Computed values

Q: What does r²SCAN give for Eu4NiPtCu2Al8 (Cm)?
A: The total magnetic moment per atom is 1.79 μ_B/atom.

Task: estimate the PBEsol result for the (110) surface of Co3Ga2 (P4/mmm) (4.0 Å film).
Answer: total magnetic moment per atom 0.77 μ_B/atom

Q: What does HSE06 give for Au$_6$Pd$_2$Cr(010) (C2/m) (thickness t = 4.0 Å) (remark: not the ground state)?
A: The total magnetic moment per atom is 0.52 μ_B/atom.

Task: estimate the HISS result for the (100) surface of HfCo4As2 (P42/mnm) (7.0 Å film).
Answer: total magnetic moment per atom 1.09 μ_B/atom

Task: estimate the PBEsol+D3(BJ)+U+SOC result for AgErTe$_2$ (P$\bar{4}$2$_1$m).
Answer: total magnetic moment per atom 0.72 μ_B/atom

Task: estimate the r²SCAN result for the (110) surface of Mn4Fe2PtNi3 (P4mm) (6.0 Å film).
Answer: total magnetic moment per atom 2.41 μ_B/atom

Q: What does r²SCAN+rVV10 give for V$_2$ZrHf$_2$Se$_{10}$ (C2/m)?
A: The total magnetic moment per atom is 0.16 μ_B/atom.

Task: estimate the PBEsol+SOC result for Os$_2$GdSi$_2$ (I4/mmm).
Answer: total magnetic moment per atom 1.40 μ_B/atom